Calculated properties

trigonal TaNbWRu9 (P3m1); PBE (remark: doubtful: it includes the strain energy of another functional's geometry); enthalpy of mixing ΔH_mix from the P-3m1 end members TaNb2Ru9 and TaW2Ru9: -1.156 meV per atom